r2SCAN on HSE06 geometries gives the B_N-B_N complex in h-boron nitride (at the measured lattice, charge +1, spin 1/2, about Cs symmetry, nucleus: B with 1 N at 1.33 Å and 2 B at 1.56 to 1.57 Å, 1.56 Å from the atom with the most spin) a quadrupole coupling eQVzz/h of ¹¹B of -4.10 MHz and a net spin on the atom (in its Voronoi cell) of 0.111 electrons.